Simulation summary

RhCo2Ni (Pmm2) / LDA / magnetization M 1.17 μB per atom
ordered In0.75Ga0.25P0.25As0.75 (R3m), ε_[11-20] = -3%, uniaxial / PW91 / elastic strain energy 5.843 meV atom⁻¹ / longitudinal stress in uniaxial tension (+) or compression (−) -2.302 GPa